r²SCAN gives an orthorhombic magnesium tin nitride(010) slab (against: water) an ionisation potential from a semi-local functional of 5.61 eV and a semilocal electron affinity χ = E<sub>vac</sub> − E<sub>C</sub> of 3.99 eV.